DFT results

DFT (PBEsol) run on SiGe (Cm), at 0.5 GPa finished: unit-cell edge length a = 13.00 Å, unit-cell parameter b = 3.923 Å, c = 5.543 Å, calculated density = 3.922 g/cc, mean NN distance = 2.378 Å, shortest Ge–neighbor distance in the first coordination shell = 2.400 Å
r2SCAN meta-GGA run on hexagonal LaCl3 (P63/m), at 6 GPa finished: volume = 24 Å³/atom
SevenNet-l3i5 (machine-learned potential) run on cubic ErZnPb (F-43m), +1.5% isotropic strain within the (001) plane (remark: not the ground state) finished: strain energy = 3.660 meV/atom, average in-plane normal stress (+ tensile, − compressive) = 1.547 GPa
vdW-DF-cx run on tetragonal SnCdO2 (P4mm), under 1 GPa finished: volume = 18 Å³/atom
DFT (PBE) run on tetragonal Cd2ZnSe3 (I-4m2) finished: volume = 28 Å³/atom
SCAN run on Sr2TiMnO6 (P4/mmm), -0.8% biaxial strain in the (001) plane (remark: not the ground state) finished: largest atomic spin magnetic moment = 2.601 Bohr magnetons
DFT (PBEsol) run on Cs2NaAlCl6 (Fm-3m), -3% biaxial strain in the (001) plane finished: strain energy = 8.382 meV/atom, average in-plane normal stress (+ tensile, − compressive) = -1.812 GPa
MACE-MPA-0 (machine-learned potential) run on monoclinic Cd3HgTe4 (Pm) finished: formation energy per atom = -0.4 eV per atom
DFT (PBE) run on tetragonal Ta2Se8I (I422) finished: unit-cell edge length a = 9.788 Å, c = 12.98 Å, calculated density = 5.983 g/cc, mean NN distance = 2.546 Å [expt.: a = 9.532, c = 12.761 Å]
DFT (PBEsol) run on trigonal CdHgSTe (P3m1) (remark: without LO-TO splitting) finished: highest-frequency Γ mode without LO–TO splitting = 257 1/cm
r2SCAN meta-GGA run on HfWN (P31m), +2.4% biaxial strain in the (11-20) plane, other dimensions held finished: theoretical electronic band gap = 0.0 eV
PET-OMat-S (machine-learned potential) run on GeSi4C5 (R3m), +1.5% biaxial strain in the (0001) plane finished: volume = 11 Å³/atom
PBE0 run on Li2S (Fm-3m), on the lattice of Li2Se finished: theoretical electronic band gap = 5.2 eV
r2SCAN+D3(BJ)-ATM run on Nb2W2SSe7 (P3m1) (remark: doubtful: it includes the strain energy of another functional's geometry) finished: formation energy per atom = -0.8 eV per atom
PBE+D3(BJ) run on VSnS4 (C2/m), +0.8% uniaxial strain along [001] finished: volume = 20 Å³/atom
DFT (PBEsol) run on trigonal Y2InGa3N6 (P31m), -2% isotropic strain within the (0001) plane finished: strain energy = 7.675 meV/atom, average in-plane normal stress (+ tensile, − compressive) = -4.402 GPa